An unsupported 1.8-nm-thick nanosheet with (112) faces, made of TaAs (I41md) (16 atomic layers thick, inequivalent surfaces, Ta termination on top) was studied in PBEsol on rescaled r²SCAN geometries (remark: not checked against measurements), where its formation energy per atom relative to the parent bulk crystal at 0 K equals 0.255 eV per atom and its surface excess energy based on nominal area at 0 K equals 2.14 J m⁻².

Within DFT-r2SCAN, grain boundary diffusion of Ge along the Σ5 (310)[001] symmetric tilt grain boundary in fcc Cu (remark: this method missed its lab check) is found to have a Q along [001] (formation + migration) of 0.83 eV, a Q along [1-30] (formation + migration) of 1.24 eV, an activation energy in the easiest direction minus the bulk value of -0.92 eV and a ΔQ + E_seg for the direction of lowest activation energy, with ΔQ = Qgb − Q_bulk of -1.31 eV.

Within rev-vdW-DF2//r²SCAN+rVV10, the reaction O-H* + Ru(cymene)(chd) → O-Ru(cymene)(chd·H)* (Ru(cymene)(chd) = (1,3-cyclohexadiene)(p-cymene)ruthenium) at a full inhibitor layer of bis(dimethylamino)dimethylsilane (bound by SiMe2(NMe2)2 + H* → SiC4H12N* + C2H7N; 0.7 per nm²) on methylated amorphous SiO2 with 2.8 × 10¹⁴ Si-CH3/cm² and 1.4 × 10¹⁴ OH/cm² (SiOCH model) (1.45 nm² of surface per supercell) (remark: not checked against measurements; from a constrained structure, not a true saddle; one patch of a glass that a learned potential made; the slab may have a lower form) is found to have an ETS relative to the separated reactants of 1.14 eV, a reaction barrier from the adsorbed state of 1.91 eV and a change in transition-state energy on inhibition, inhibited minus uninhibited, most favourable site on each surface of 1.02 eV.

the gas-phase reaction GaH3 + NH3 → GaH2(NH2) + H2 was studied in PBE0-D3(BJ) (remark: not checked against measurements; the barrier from the reactants' complex may be much higher), where its enthalpy of activation at 298 K (one step, relative to separated reactants) equals 51.6 kJ mol⁻¹ and its entropy change from separated reactants to the transition state of one step (298 K, 1 bar) equals -133 J/(mol K).

Within LAK on r²SCAN geometries, an O atom (bonded to 1 In, 1 Ga and 1 Zn; 3.67 Å from the defect) at an O vacancy holding one H (charge -1; as H on metal; the missing O was bonded to 1 In, 1 Ga and 1 Zn; nearest metals In at 1.7 Å, Ga at 1.8 Å, Zn at 2.1 Å, Zn at 2.8 Å and Ga at 3.1 Å) in amorphous InGaZnO4 generated with a cooling rate of 3 K/ps (remark: such values missed their lab check; a learned potential made the glass; metals trap two of the electrons, and in HSE06 such forms are almost never as stable as charge +1) is found to have a ¹⁷O QCC (C_Q) of 4.30 MHz.

An O atom (bonded to 4 In; 2.96 Å from the defect) at interstitial H (charge -1; as H on metal; nearest metals In at 1.8 Å, Ga at 2.3 Å, Ga at 2.9 Å, In at 3.0 Å and Ga at 3.2 Å) in amorphous In-Ga oxide (In:Ga = 1:1) was studied in LAK on r²SCAN geometries (remark: such values missed their lab check; a learned potential made the glass; usually not the lowest form at this charge), where its ¹⁷O QCC (C_Q) equals -3.31 MHz.

The etch reaction NiCl2(s) + 2 CH3CN(g) → NiCl2(CH3CN)2(g) of bulk NiCl2 crystal (R-3m) was studied in rev-vdW-DF2//r²SCAN+rVV10 (remark: only r2SCAN+rVV10 has a lab check's verdict; another spin state is close in energy), where its overall reaction energy per atom removed equals 0.71 eV.

Within HSE06 on r²SCAN+rVV10 geometries, Ga/Sb-substituted TiO2 with the α-PbO2 crystal structure (2 Ti-site Ga and 2 Ti-site Sb per 8 f.u.) (most stable of the configurations tested, unstressed C2/c structure) (remark: not checked against measurements; the α-PbO2-type cell's phonons weren't tested) is found to have a calculated band-gap energy of 4.2 eV.